compound & case & functional & remark & result \\
\hline
4H polytype of SiC (P6₃mc) with phosphorus substituted for 2.78% of its carbon atoms (1.3×10²¹ dopants per cm³) & neutral dopant in a periodic supercell, hexagonal site with 4 Si neighbors, undoped r2SCAN lattice parameters, 3m site symmetry, without SOC & DFT (r2SCAN) & the same calculation in HSE06 missed its lab check; another form is close in energy, and other methods may prefer it & Fermi level position with respect to the valence band edge (E_F − E_v) 2.816 eV; electron optical mass 0.450 m_e; Drude plasma frequency 2.03 eV \\
InGaZnO4 (R3m) with Ge on 25% of the In sites (3.1×10²¹ cm⁻³) & crystal with Ga and Zn in separate layers, periodic array of neutral dopants, at the undoped r2SCAN lattice, no spin-orbit coupling & LAK on r²SCAN geometries & the same calculation in HSE06 missed its lab check & Fermi level position with respect to the valence band edge (E_F − E_v) 3.584 eV; blue shift of the absorption edge 1.611 eV; electron optical mass 0.653 m_e; Drude plasma frequency 2.54 eV \\
ZnO:Si (P6_3mc, N_Si = 8.8×10²⁰ cm⁻³, substitutional on 2.08% of the Zn sublattice) & neutral dopants on a regular lattice, r2SCAN cell of the dopant-free crystal, SOC off & HSE06 on r²SCAN geometries & this method missed its lab check & Fermi level position with respect to the valence band edge (E_F − E_v) 3.784 eV; blue shift of the absorption edge 1.459 eV; electron optical mass 0.484 m_e; Drude plasma frequency 2.24 eV \\
ZnO (P63mc) with H on 6.25% of the O sites (2.6×10²¹ cm⁻³) & periodic array of neutral dopants, at the undoped r2SCAN lattice, site symmetry 3m, no spin-orbit coupling & DFT (r2SCAN) & the same calculation in HSE06 missed its lab check; another form is close in energy, and other methods may prefer it; the Fermi level is uncertain & Fermi level position with respect to the valence band edge (E_F − E_v) 2.772 eV; blue shift of the absorption edge 1.769 eV \\
InGaZnO4:Si (R3m) at a doping concentration of 7.7×10²⁰ cm⁻³ (6.25% of In replaced) & periodically doped crystal, Ga and Zn segregated by layer, neutral dopants, cell held at the pristine r2SCAN size and shape, no spin-orbit interaction & DFT (r2SCAN) & the same calculation in HSE06 missed its lab check & Fermi level position with respect to the valence band edge (E_F − E_v) 2.662 eV; blue shift of the absorption edge 0.922 eV; electron optical mass 0.396 m_e; Drude plasma frequency 1.63 eV \\
InGaZnO4:Ta (R3m) at a doping concentration of 7.7×10²⁰ cm⁻³ (6.25% of In replaced) & periodically doped crystal, Ga and Zn segregated by layer, neutral dopants, cell held at the pristine r2SCAN size and shape, no spin-orbit interaction & LAK on r²SCAN geometries & the same calculation in HSE06 missed its lab check; the Fermi level is uncertain & Fermi level position with respect to the valence band edge (E_F − E_v) 3.298 eV; blue shift of the absorption edge 1.343 eV \\
InP (F-43m) with S on 3.12% of the P sites (6.1×10²⁰ cm⁻³) & periodic array of neutral dopants, at the undoped r2SCAN+rVV10 lattice, no spin-orbit coupling & LAK on r²SCAN geometries & the same calculation in HSE06 missed its lab check; the Fermi level is uncertain; the sampled k-points may miss some valleys & Fermi level position with respect to the valence band edge (E_F − E_v) 2.405 eV; blue shift of the absorption edge 0.878 eV \\
ZnO (P63mc) with Ge on 2.08% of the Zn sites (8.8×10²⁰ cm⁻³) & periodic array of neutral dopants, at the undoped r2SCAN lattice, no spin-orbit coupling & LAK on r²SCAN geometries & the same calculation in HSE06 missed its lab check; the Fermi level is uncertain & Fermi level position with respect to the valence band edge (E_F − E_v) 2.778 eV; blue shift of the absorption edge 1.494 eV \\
ZnO:H (P6_3mc, N_H = 8.8×10²⁰ cm⁻³, substitutional on 2.08% of the O sublattice) & non-SOC calculation, ordered array of charge-neutral dopants, undoped r2SCAN cell parameters, dopant point group 3m & LAK on r²SCAN geometries & the same calculation in HSE06 missed its lab check; another form is close in energy, and other methods may prefer it & Fermi level position with respect to the valence band edge (E_F − E_v) 2.505 eV; blue shift of the absorption edge 1.158 eV; electron optical mass 0.481 m_e; Drude plasma frequency 1.59 eV \\
Bi-substituted SiGe (F-43m, 3.7% Bi occupancy on the Ge site, 8.7×10²⁰ cm⁻³) & neutral dopants arranged periodically in an ordered alloy, fixed undoped r2SCAN cell, without spin-orbit interaction & TASK on r²SCAN geometries & the same calculation in HSE06 missed its lab check & Fermi level position with respect to the valence band edge (E_F − E_v) 1.272 eV; electron optical mass 0.365 m_e; Drude plasma frequency 1.81 eV \\
In2O3 (Ia-3) with Cl on 4.17% of the O sites (1.9×10²¹ cm⁻³) & periodic array of neutral dopants, at the undoped r2SCAN lattice, no spin-orbit coupling & HSE06 on r²SCAN geometries & this method missed its lab check & Fermi level position with respect to the valence band edge (E_F − E_v) 4.213 eV; blue shift of the absorption edge 1.652 eV; electron optical mass 0.432 m_e; Drude plasma frequency 2.47 eV \\
Se-substituted InP (F-43m, 3.7% Se occupancy on the P site, 7.3×10²⁰ cm⁻³) & non-SOC calculation, ordered array of charge-neutral dopants, undoped r2SCAN+rVV10 cell parameters & TASK on r²SCAN geometries & the same calculation in HSE06 missed its lab check; the Fermi level is uncertain; the sampled k-points may miss some valleys & Fermi level position with respect to the valence band edge (E_F − E_v) 2.554 eV; blue shift of the absorption edge 0.821 eV \\
Ge-substituted β-Ga2O3 (C2/m, Ge on Ga sites, Ge/(Ge+Ga) = 4.17 at.%, 1.6×10²¹ cm⁻³) & dopants: neutral and periodic, site neighbors: 4 O, lattice: undoped r2SCAN, site symmetry: m, SOC: off & HSE06 on r²SCAN geometries & this method missed its lab check; another form is close in energy, and other methods may prefer it & Fermi level position with respect to the valence band edge (E_F − E_v) 5.291 eV; blue shift of the absorption edge 1.165 eV; electron optical mass 0.451 m_e; Drude plasma frequency 2.20 eV \\
P-doped 4H-SiC (P6₃mc, 1.56% of C sites substituted, 7.6×10²⁰ cm⁻³) & neutral dopant in a periodic supercell, hexagonal site with 4 Si neighbors, undoped r2SCAN lattice parameters, 3m site symmetry, without SOC & HSE06 on r²SCAN geometries & this method missed its lab check; another form is close in energy, and other methods may prefer it & Fermi level position with respect to the valence band edge (E_F − E_v) 3.340 eV; electron optical mass 0.410 m_e; Drude plasma frequency 1.59 eV \\
GaAs (F-43m) with Te on 3.12% of the As sites (6.9×10²⁰ cm⁻³) & periodic array of neutral dopants, at the undoped r2SCAN lattice, no spin-orbit coupling & HSE06 on r²SCAN geometries & this method missed its lab check; the sampled k-points may miss some valleys & Fermi level position with respect to the valence band edge (E_F − E_v) 2.036 eV; blue shift of the absorption edge 0.787 eV; electron optical mass 0.195 m_e; Drude plasma frequency 2.20 eV \\
S-substituted GaAs (F-43m, 3.12% S occupancy on the As site, 6.9×10²⁰ cm⁻³) & neutral dopants on a regular lattice, r2SCAN cell of the dopant-free crystal, SOC off & LAK on r²SCAN geometries & the same calculation in HSE06 missed its lab check; the sampled k-points may miss some valleys & Fermi level position with respect to the valence band edge (E_F − E_v) 1.933 eV; blue shift of the absorption edge 0.570 eV; electron optical mass 0.228 m_e; Drude plasma frequency 2.04 eV \\
β-Ga2O3:Si (C2/m, [Si] = 6.3×10²⁰ cm⁻³, on 1.67% of Ga sites) & neutral dopant in a periodic supercell, site coordinated by 4 O, undoped r2SCAN lattice parameters, without SOC & LAK on r²SCAN geometries & the same calculation in HSE06 missed its lab check & Fermi level position with respect to the valence band edge (E_F − E_v) 4.053 eV; blue shift of the absorption edge 0.817 eV; electron optical mass 0.395 m_e; Drude plasma frequency 1.49 eV \\
Sb-doped SnO2 (P42/mnm, 4.17% of Sn sites substituted, 1.1×10²¹ cm⁻³) & neutral dopants on a regular lattice, r2SCAN cell of the dopant-free crystal, SOC off & DFT (r2SCAN) & the same calculation in HSE06 missed its lab check; the Fermi level is uncertain & Fermi level position with respect to the valence band edge (E_F − E_v) 2.945 eV; blue shift of the absorption edge 1.351 eV \\
heavily nitrogen-doped 3C-SiC (F-43m, doping concentration 1.8×10²¹ cm⁻³, 3.7% C-site substitution) & neutral dopants on a regular lattice, r2SCAN cell of the dopant-free crystal, SOC off & TASK on r²SCAN geometries & the same calculation in HSE06 missed its lab check & Fermi level position with respect to the valence band edge (E_F − E_v) 2.700 eV; electron optical mass 0.358 m_e; Drude plasma frequency 2.63 eV \\
ZnO:Ti (P6_3mc, N_Ti = 8.8×10²⁰ cm⁻³, substitutional on 2.08% of the Zn sublattice) & neutral dopants on a regular lattice, r2SCAN cell of the dopant-free crystal, SOC off & DFT (r2SCAN) & the same calculation in HSE06 missed its lab check; the Fermi level is uncertain & Fermi level position with respect to the valence band edge (E_F − E_v) 2.647 eV; blue shift of the absorption edge 1.592 eV \\
Ta-doped SnO2 (P42/mnm, 6.25% of Sn sites substituted, 1.7×10²¹ cm⁻³) & neutral dopants on a regular lattice, r2SCAN cell of the dopant-free crystal, SOC off & HSE06 on r²SCAN geometries & this method missed its lab check; the Fermi level is uncertain & Fermi level position with respect to the valence band edge (E_F − E_v) 4.388 eV; blue shift of the absorption edge 1.797 eV \\
Si-substituted GaAs (F-43m, 3.12% Si occupancy on the Ga site, 6.9×10²⁰ cm⁻³) & neutral dopants on a regular lattice, r2SCAN cell of the dopant-free crystal, SOC off & DFT (r2SCAN) & the same calculation in HSE06 missed its lab check; the sampled k-points may miss some valleys & Fermi level position with respect to the valence band edge (E_F − E_v) 1.600 eV; blue shift of the absorption edge 0.724 eV; electron optical mass 0.200 m_e; Drude plasma frequency 2.17 eV \\
InGaZnO4 (R3m) with Sn on 6.25% of the In sites (7.7×10²⁰ cm⁻³) & crystal with Ga and Zn in separate layers, periodic array of neutral dopants, at the undoped r2SCAN lattice, no spin-orbit coupling & DFT (r2SCAN) & the same calculation in HSE06 missed its lab check & Fermi level position with respect to the valence band edge (E_F − E_v) 2.656 eV; blue shift of the absorption edge 0.916 eV; electron optical mass 0.396 m_e; Drude plasma frequency 1.63 eV \\
Si3Ge (P-4m2) with P on 4.17% of the Si sites (1.5×10²¹ cm⁻³) & ordered alloy, periodic array of neutral dopants, site beside 4 Si, at the undoped r2SCAN lattice, site symmetry -42m, no spin-orbit coupling & LAK on r²SCAN geometries & the same calculation in HSE06 missed its lab check; another form is close in energy, and other methods may prefer it; the sampled k-points may miss some valleys & Fermi level position with respect to the valence band edge (E_F − E_v) 1.445 eV; electron optical mass 0.493 m_e; Drude plasma frequency 2.05 eV \\